DFT results

According to hybrid DFT (HSE06), gallium-site arsenic (AsGa) in wurtzite GaN [P6₃mc] (charge +1, spin 1/2, about C3v symmetry, nucleus: Ga with 4 N at 1.93 to 1.99 Å, 5.17 Å from the atom with the most spin, mean of 3 alike) (remark: this charge is never the stable one; the isotropic part lacks core polarization) has an A_iso(⁶⁹Ga) of 29.8 MHz and a Ga-69 dipolar hyperfine constant A_dip (A∥ = A_iso + 2A_dip) of 3.60 MHz.